Formula & Space group & Functional & net spin moment [Bohr magnetons per atom] \\
\hline
RbRhS$_2$ & R$\bar{3}$m, rhombohedral & r2SCAN+rVV10 & 0.0 \\